{"formula": "Na₂NiIO₆", "sg": "C2/c", "xc": "PBEsol+DMFT at 600 K", "magnetic-ion share of the DOS at whichever edge of that gap has the smaller share [%]": 47}
{"formula": "thiospinel zinc thiochromite", "case": "element: Cr", "xc": "r2SCAN+U+V", "mean U_LR (r2SCAN) [eV]": 5.62, "average metal–ligand intersite Hubbard V from linear response (r2SCAN) [eV]": 0.29}
{"formula": "K₂LiAlF₆", "sg": "R3̄m", "measured": "K2LiAlF6 (high-temperature form, P3m1): density = 2.998 g/cm³ (single crystal, X-ray density, X-ray diffraction)", "xc": "PBE", "density [g/cm3]": 2.84, "energy relative to competing phases [meV/atom]": -22, "cohesive energy per atom [eV per atom]": 4.57}
{"formula": "Pr2Ta2O7Cl2", "sg": "C2/m", "xc": "r²SCAN", "remark": "4f moments left out", "net spin moment [μB per atom]": 0.0}
{"formula": "YCo₂B₂", "sg": "Fddd", "xc": "r²SCAN", "net spin moment [μB per atom]": 0.0}
{"formula": "Ti₃TlH₃", "sg": "Pm3̄n", "xc": "r²SCAN", "E_f [eV per atom]": -0.4}
{"formula": "Cs₃NiO₂(O₂)", "sg": "P1̄", "xc": "r2SCAN+U", "volume per atom [A^3/atom]": 22}
{"formula": "GaTeBr", "sg": "Pnnm", "measured": "GaTeBr (phase not stated): density = 4.83 g/cm³", "xc": "r2SCAN+rVV10", "density [g/cm3]": 4.98, "energy relative to competing phases [meV/atom]": -48, "cohesive energy per atom [eV per atom]": 3.01}